According to r2SCAN meta-GGA, a defect pair of an O vacancy and a Hf vacancy in polar orthorhombic HfO₂ (#29) (ground-state configuration in each charge state) (remark: not checked against measurements) has a lowest principal elastic dipole moment at charge -2 and E_F = E_v (positive sign: defect expands the lattice) of 1.7 eV, a P_2 (principal elastic dipole components ordered P_1 ≤ P_2 ≤ P_3, positive = expansive), q = -2, E_F = E_VBM of 7.8 eV and a most positive principal value of the elastic dipole tensor for charge state -2, Fermi level pinned at the VBM (positive for an expansive defect) of 14.9 eV.

At the DFT (PBEsol) level, substitutional Sn on the Ti site in C54 TiSi₂ (remark: not checked against measurements) shows a P_min, lowest principal value of the elastic dipole tensor P_ij (P > 0 for expansion) of 5.9 eV, an intermediate eigenvalue of the elastic dipole tensor (positive for lattice expansion) of 9.2 eV and an elastic dipole tensor, max. principal value (> 0 for expansion) of 15.5 eV.

According to r2SCAN meta-GGA, Ga on N's site in wurtzite GaN (P63mc) (in its lowest form at each charge) (remark: not checked against measurements) has a lowest principal elastic dipole moment at charge +1 and E_F = E_v (positive sign: defect expands the lattice) of 20.8 eV, a P_2 (principal elastic dipole components ordered P_1 ≤ P_2 ≤ P_3, positive = expansive), q = +1, E_F = E_VBM of 22.6 eV and a most positive principal value of the elastic dipole tensor for charge state +1, Fermi level pinned at the VBM (positive for an expansive defect) of 22.6 eV.

At the DFT (PBEsol) level, substitutional Pd on the Ni site in B31 NiSi (remark: not checked against measurements) shows a P_min, lowest principal value of the elastic dipole tensor P_ij (P > 0 for expansion) of 6.5 eV, an intermediate eigenvalue of the elastic dipole tensor (positive for lattice expansion) of 6.5 eV and an elastic dipole tensor, max. principal value (> 0 for expansion) of 7.5 eV.

At the r2SCAN meta-GGA level, substitutional Pd on the Si site in α-quartz SiO₂ (ground-state configuration in each charge state) (remark: the supercell may bias an open shell's anisotropy; not checked against measurements) shows a lowest principal elastic dipole moment at charge +1 and E_F = E_v (positive sign: defect expands the lattice) of -4.5 eV, a P_2 (principal elastic dipole components ordered P_1 ≤ P_2 ≤ P_3, positive = expansive), q = +1, E_F = E_VBM of -0.4 eV and a most positive principal value of the elastic dipole tensor for charge state +1, Fermi level pinned at the VBM (positive for an expansive defect) of 6.4 eV.

According to r2SCAN meta-GGA, a defect pair of substitutional N on the O site and substitutional N on the O site in anatase TiO₂ (#141) (ground-state configuration in each charge state) (remark: not checked against measurements) has a lowest principal elastic dipole moment at charge +2 and E_F = E_v (positive sign: defect expands the lattice) of 7.3 eV, a P_2 (principal elastic dipole components ordered P_1 ≤ P_2 ≤ P_3, positive = expansive), q = +2, E_F = E_VBM of 14.4 eV and a most positive principal value of the elastic dipole tensor for charge state +2, Fermi level pinned at the VBM (positive for an expansive defect) of 21.1 eV.

At the r2SCAN meta-GGA level, a substitutional Ir dopant in Si (ground-state configuration in each charge state) (remark: the spin is unsure) shows a lowest principal elastic dipole moment at charge -1 and E_F = E_v (positive sign: defect expands the lattice) of -7.8 eV, a P_2 (principal elastic dipole components ordered P_1 ≤ P_2 ≤ P_3, positive = expansive), q = -1, E_F = E_VBM of -6.8 eV and a most positive principal value of the elastic dipole tensor for charge state -1, Fermi level pinned at the VBM (positive for an expansive defect) of 7.6 eV.

At the r2SCAN meta-GGA level, an interstitial Ir atom in 4H-SiC (#186) (ground-state configuration in each charge state) (remark: not checked against measurements) shows a lowest principal elastic dipole moment at charge +1 and E_F = E_v (positive sign: defect expands the lattice) of 25.3 eV, a P_2 (principal elastic dipole components ordered P_1 ≤ P_2 ≤ P_3, positive = expansive), q = +1, E_F = E_VBM of 31.4 eV and a most positive principal value of the elastic dipole tensor for charge state +1, Fermi level pinned at the VBM (positive for an expansive defect) of 34.1 eV.